Q: What does r²SCAN give for Hf2Co6C (Fm-3m) (spins alternating (111) planes) (remark: doubtful: it includes the strain energy of another functional's geometry)?
A: The relative energy (reference: run with ferromagnetic initial moments) is 33.47 meV per Co atom.

Task: estimate the HSEsol result for Nb₂CoAl₄ (No. 8) (AFM, alternating (010) planes) (remark: doubtful: it includes the strain energy of another functional's geometry).
Answer: relative energy (reference: run with ferromagnetic initial moments) 7.80 meV per Co atom

Task: estimate the r²SCAN+rVV10 result for CoZr₄N₅ (No. 87) (AFM, alternating (110) planes) (remark: doubtful: it includes the strain energy of another functional's geometry).
Answer: relative energy (reference: run with ferromagnetic initial moments) 30.10 meV per Co atom

Q: What does LDA give for Y₂CoWO₆ (No. 148) (treated as non-magnetic) (remark: doubtful: it includes the strain energy of another functional's geometry)?
A: The relative energy (reference: run with ferromagnetic initial moments) is 182.1 meV per Co atom.